{"compound": "CdHgSeTe", "space_group": "P3m1, no. 156", "method": "Stillinger-Weber (force field)", "min. optical phonon freq. at Γ (imag. as negative) [1/cm]": 50.71}
{"compound": "α-elemental bismuth", "system": "substitutional antimony impurity (Sb_Bi), 6.25% Sb", "method": "r²SCAN", "remark": "doubtful", "density of states within about 0.4 eV of the Fermi energy [states/eV per atom]": 0.131}
{"compound": "Mg4SSe3", "space_group": "P-6m2", "system": "(11-20) surface, 4.5 Å film", "method": "HSE06@PBE", "calculated smallest direct gap [eV]": 3.485}
{"compound": "baddeleyite-type hafnium(IV) oxide", "system": "neutral interstitial lithium (Liᵢ), 24-atom cell, from the pure elements", "method": "GGA-PBE", "E_f [eV]": 1.40}
{"compound": "As₇Ga₅In₂", "space_group": "P1, no. 1", "system": "neutral indium-on-arsenic antisite (In_As) (site 2 of 7), 28-atom cell, from the pure elements", "method": "r²SCAN", "remark": "doubtful: it includes the strain energy of another functional's geometry", "E_f [eV]": 2.20}
{"compound": "Nb2SC MAX phase", "space_group": "P63/mmc", "method": "GGA-PBE", "density of states within about 0.4 eV of the Fermi energy [states/eV per atom]": 0.440}
{"compound": "Ba₂Te₃", "space_group": "I4₁md, no. 109", "system": "(110) surface, 4.7 Å film", "method": "rSCAN", "VBM depth below vacuum [eV]": 4.50}
{"compound": "Co3Ni2", "space_group": "C2/m", "method": "r²SCAN", "net magnetization [μ_B/atom]": 1.36, "experiment": "Co0.6Ni0.4 (alloy, Fm-3m): saturation moment per atom = 1.33 μB"}